First-principles data

When trigonal Ga₂AlN₃ (No. 164) is calculated with DFT-PBEsol, the bulk modulus B0 is 244 GPa. We ran PET-OMAD-S (machine-learned potential) on AuCu3-type YSn₃ and found that its bulk modulus B0 is 60 GPa. We ran DFT-PBEsol on rhombohedral GaBAs₂ (No. 160) ((0001) biaxial strain, ε = +2.4%) and found that its bulk modulus B0 is 79 GPa. Measurements on BaCl2 (Pnma) find a bulk modulus of 47.2 GPa. When cubic barium chloride is calculated with rSCAN, the bulk modulus B0 is 33 GPa.